Simulation summary

| crystal | system | method | remark | C_Q(¹⁷O) [MHz] | electric-field-gradient (EFG) asymmetry η |
|---|---|---|---|---|---|
| InGaZnO₄ (amorphous, low density, 4.75 g/cm³) | O atom (neighbours Zn at 1.94 Å (which has 4 O), Zn at 1.95 Å (4 O), In at 2.03 Å (5 O); 2.83 Å from the defect) at an O vacancy holding one H (charge -1; as H on metal; the missing O was bonded to 1 In, 1 Ga and 1 Zn; nearest metals Zn at 1.6 Å, Ga at 2.0 Å, In at 2.5 Å, Ga at 3.2 Å and Zn at 3.7 Å) | HSE06 on r²SCAN geometries | such values missed their lab check; a learned potential made the glass; metals trap two of the electrons, and in HSE06 such forms are almost never as stable as charge +1; the sign means little, as η is near 1 | 4.14 | 0.99 |